Crystal, Space group, Case, Functional, Remark, Solute-vacancy binding energy (positive if they attract) [eV]
palladium silicide, "P-62m, #189", "Mg diffusion by exchange with a vacancy, on Pd's site, paired with a vacancy of Pd", r2SCAN meta-GGA, not checked against measurements, 0.03